Calculated properties

ordered Ba0.5Sr0.5HfO3 (space group #225); TPSS (remark: doubtful); hole mass (harmonic mean over directions): 1.145 m_e
Tm7Co5In6Si3 (space group #174); PBE; volume: 19.9 Å³ per atom
ScGaSe2Te (space group #160), lattice fixed to that of AsGaSe2Te; PBE+D3(BJ); mean distance to the nearest neighbour: 2.663 Å; mean distance from the Sc site to its 6 nearest neighbours: 2.711 Å
La3ScC (space group #221); PBE; density of states within about 0.2 eV of the Fermi level: 1.598 states/eV per atom
La4PbSb2 (space group #122), +2.4% equibiaxial strain in (001), other strain components zero; RPBE (remark: doubtful: the average over energy may be far from the value at the Fermi level itself, and can even change the other way); density of states within about 0.4 eV of the Fermi level: 0.844 states/eV per atom
WC-type MoN (space group #187), +2.4% equibiaxial strain in (0001), other strain components zero; PET-MAD-S 1.6 (machine-learned potential) (remark: without LO-TO splitting); top optical phonon: 385 cm⁻¹
Si8C3Ge5 (space group #6), at 4 GPa; GFN1-xTB (tight binding); density of states within about 0.4 eV of the Fermi level: 0.256 states/eV per atom
Fe4Co2PtNi (space group #12); PET-OMat-S (machine-learned potential) (remark: without LO-TO splitting); top optical phonon: 291 cm⁻¹
CoMnNi (space group P3m1); SevenNet-0 (machine-learned potential); lowest optical phonon at the zone centre (negative if imaginary): 114.8 cm⁻¹
LiSnNO (space group Pca21); PBEsol; mean electron mass: 0.27 electron masses
Ti2SSe3 (space group P3m1); LDA; volume: 19.1 Å³ per atom
YSc2AlN4 (space group #8); PBEsol; density: 4.816 g/cm³; mean distance to the nearest neighbour: 2.189 Å; lattice constant a: 20.69 Å; lattice constant b: 3.173 Å; lattice constant c: 5.526 Å; β of the conventional cell: 95.30 °